DFT results

compound & space group & system & functional & remark & result \\
\hline
V4NbB4 & No. 87 & - & PET-OMat-S (machine-learned potential) & - & bulk elastic modulus 192 GPa \\
KAuCl2 & P63/mmc & - & HISS+SOC & - & calculated direct band gap 5.388 eV; VRH shear modulus G 1.90 GPa; Young's modulus (Voigt–Reuss–Hill average) 5.37 GPa; single-crystal elastic constant C11 11.46 GPa; single-crystal elastic constant C12 6.89 GPa; single-crystal elastic constant C13 10.40 GPa \\
Zn3TeS2 & No. 24 & +1% biaxial strain in the (001) plane & LDA & - & V/N 20 Å3/atom \\
CrMn2Ni & No. 225 & - & PET-OMat-S (machine-learned potential) & - & VRH shear modulus G 47.14 GPa; Young's modulus (Voigt–Reuss–Hill average) 126.7 GPa; single-crystal elastic constant C11 156.0 GPa; single-crystal elastic constant C12 124.4 GPa; single-crystal elastic constant C44 94.02 GPa; isotropic Poisson ratio (VRH) 0.344 \\
Ta3W2 & No. 139 & on the lattice of Ta3Nb2 & mBEEF & - & density of states within about 0.2 eV of the Fermi energy 0.886 states/eV per atom \\
ordered Ta0.5Nb0.5W0.5Mo0.5 & No. 139 & -1.5% biaxial strain in the (001) plane, other dimensions held & r²SCAN & - & wavenumber of the lowest-lying optical phonon at the Brillouin zone centre (negative if imaginary) 125.7 cm-1 \\
MgGa2SiN4 & No. 121 & - & MACE-MPA-0 (machine-learned potential) & - & V/N 11 Å3/atom \\
Pt5Al & No. 65 & - & r²SCAN & - & crystallographic density Dx 18.58 g/cm3; mean distance to the closest neighbouring atom 2.713 Å; unit-cell parameter a 3.901 Å; lattice parameter b 11.71 Å; unit-cell edge length c 3.923 Å; mean bond length between the Al site and its 12 nearest neighbours 2.739 Å \\
Pb3Cd2S3Te2 & No. 160 & - & LDA & - & calculated band gap Eg 0.5 eV \\
WFe3 & No. 221 & - & r²SCAN & - & crystallographic density Dx 12.18 g/cm3; mean distance to the closest neighbouring atom 2.568 Å; unit-cell parameter a 3.631 Å; mean bond length between the Fe site and its 12 nearest neighbours 2.568 Å \\
Ra2LaRuO6 & No. 225 & - & PBEsol & not the ground state; doubtful: two programs disagree under PBEsol & maximum local spin moment 1.639 Bohr magnetons \\
Bi2O2S & No. 58 & +0.5% uniaxial strain along [001] & RS-DDH & - & calculated direct band gap 1.960 eV \\